DFT results

| Compound | Functional | Remark | Result |
|---|---|---|---|
| a single Co adatom on one layer of pseudomorphic Ni on Cu(111) | transition-state theory on PBEsol | not checked against measurements; the added element's arrangement is assumed; only a scale, as the barrier is under 3 kT | per-path rate constant for hopping in the lowest-barrier direction at 250 °C 1.9e+11 s⁻¹; per-path rate constant for hopping in the lowest-barrier direction at 400 °C 3.6e+11 s⁻¹ |
| single Ag adatom on the Ir(100) surface | transition-state theory on RPBE with r²SCAN+rVV10's prefactor | the same calculation in r2SCAN+rVV10 missed its lab check on barriers | per-path rate constant for hopping in the lowest-barrier direction at 25 °C 990000 s⁻¹; per-path rate constant for hopping in the lowest-barrier direction at 100 °C 1.9e+07 s⁻¹; per-path rate constant for hopping in the lowest-barrier direction at 250 °C 5.4e+08 s⁻¹; per-path rate constant for hopping in the lowest-barrier direction at 400 °C 3.5e+09 s⁻¹ |
| a single Ag adatom on Au(100) | transition-state theory on PBEsol with r²SCAN+rVV10's prefactor | the same calculation in r2SCAN+rVV10 missed its lab check on barriers | per-path rate constant for hopping in the lowest-barrier direction at 25 °C 52 s⁻¹; per-path rate constant for hopping in the lowest-barrier direction at 100 °C 7400 s⁻¹; per-path rate constant for hopping in the lowest-barrier direction at 250 °C 2.1e+06 s⁻¹; per-path rate constant for hopping in the lowest-barrier direction at 400 °C 4.8e+07 s⁻¹ |
| one Pd adatom on 4H-polytype SiC(0001) with every top Si capped by one H | transition-state theory on PBEsol with r²SCAN+rVV10's prefactor | the same calculation in r2SCAN+rVV10 missed its lab check on barriers | per-path rate constant for hopping in the lowest-barrier direction at 25 °C 2.2e+10 s⁻¹; per-path rate constant for hopping in the lowest-barrier direction at 100 °C 5.7e+10 s⁻¹ |
| single Sn adatom on uncoated InAs(110) | transition-state theory on rev-vdW-DF2 with r²SCAN+rVV10's prefactor | the same calculation in r2SCAN+rVV10 missed its lab check on barriers; the adatom is metastable, as it's lower once it enters or rearranges the surface | per-path rate constant for hopping in the lowest-barrier direction at 25 °C 410000 s⁻¹; per-path rate constant for hopping in the lowest-barrier direction at 100 °C 8.9e+06 s⁻¹; per-path rate constant for hopping in the lowest-barrier direction at 250 °C 2.9e+08 s⁻¹; per-path rate constant for hopping in the lowest-barrier direction at 400 °C 2e+09 s⁻¹ |